r2SCAN meta-GGA predicts that monoclinic SrIrGa (space group No. 12) has a d_NN(Ir–Ga) of 2.50 Å and a d_NN(Sr–Ir) of 3.21 Å.
r2SCAN+U gives rhombohedral KMo(BO3)2 (space group No. 148) a d_NN(B–O) of 1.37 Å, a d_NN(Mo–O) of 1.95 Å and a d_NN(K–O) of 2.84 Å.
r2SCAN+rVV10 gives monoclinic Tl2HgPuSe4 (space group No. 10) a d_NN(Hg–Se) of 2.83 Å, a d_NN(Pu–Se) of 2.84 Å and a d_NN(Tl–Se) of 3.16 Å.
r2SCAN+rVV10 gives EuTh4As5 (space group C2/m) a d_NN(Th–As) of 2.98 Å and a d_NN(Eu–As) of 3.02 Å.